MgMnRh4O8 [F-43m]; DFT (PBE); mean electron mass 0.61 m_e